Simulation summary

| Compound | Symmetry | System | Method | Remark | Directional harmonic mean hole mass ⟨1/m_h*⟩⁻¹ [m0] |
|---|---|---|---|---|---|
| AgSi2AsP2 | Cc | - | r2SCAN | - | 0.277 |
| La3Li3Sb4 | #220 | - | r2SCAN | - | 0.422 |
| SnPtS4 | #10 | - | LDA (VWN) | - | 0.882 |
| SrCdGeSe4 | #40 | - | LDA | - | 0.665 |
| BaTiS4 | #15 | -1% biaxial strain in the (100) plane | PBEsol | doubtful | 1.022 |
| CFN | #59 | - | LDA | - | 2.829 |
| ScInSe3 | P2/m | - | r2SCAN | - | 0.703 |
| ordered Li2Si0.5Ge0.5S3 | #1 | - | PBEsol | doubtful | 0.877 |